Compound	Symmetry	Theory	Result
Al2GaC	R-3m	r2SCAN	bulk modulus K 111 GPa
BiTe	R3m	r2SCAN+rVV10	total magnetic moment per atom 0.00 Bohr magnetons per atom
Sn2Mg7Sb2	Fd-3m	HSE06	calculated E_g^dir 0.54 eV
InTi6Mg	Fm-3m	PBEsol	density 5.11 g/cc; energy above the convex hull of competing phases 83 meV per atom; D(E_F) 1.09 per eV per atom
TiTl5F9	Pmc21	r2SCAN	density 7.16 g/cc; energy above the convex hull of competing phases 0 meV per atom; cohesive energy 4.09 eV/atom
Pd2S	P4/mmm	r2SCAN	density 8.34 g/cc; cohesive energy 3.82 eV/atom; D(E_F) 0.603 per eV per atom
VTiSiO6	P42nm	r2SCAN+U	V/N 9.3 Å³ per atom
VAgCaO4	Pnma	r2SCAN, of the electrons alone, at long wavelengths	Δn 0.175; index of refraction 2.021